First-principles data

Within DFT (r2SCAN), ruthenium-99 Mössbauer spectra of intermetallic Y$_{5}$Mg$_{4}$Ru$_{4}$ (I4/m, #87) is found to have an isomer shift against Ru metal (Ru) of -0.03 mm/s, a quadrupole coupling (Ru) of -0.08 mm/s, a field gradient Vzz (Ru) of -1.03 ×10²¹ V/m² and a field gradient's asymmetry (Ru) of 0.87.